First-principles data

Q: What does PBE give for a sheet of HfZrSe2Te2 (+1% uniaxial strain along a shortest lattice vector)?
A: The work function φ is 4.98 eV.

Task: estimate the BLYP result for a free-standing 2D crystal of ClPPbV (remark: doubtful).
Answer: work function φ 3.31 eV

Q: What does PBEsol give for a free-standing 2D crystal of In<sub>2</sub>Sb<sub>2</sub>Se<sub>3</sub>Te<sub>3</sub> (lattice fixed to that of Bi<sub>2</sub>Sb<sub>2</sub>Se<sub>3</sub>Te<sub>3</sub>) (remark: doubtful)?
A: The work function φ is 5.45 eV.

Q: What does PBE give for a free-standing 2D crystal of HfTaSe<sub>4</sub> (hafnium tantalum selenide) (under an in-plane biaxial strain of +1.5%)?
A: The work function φ is 4.84 eV.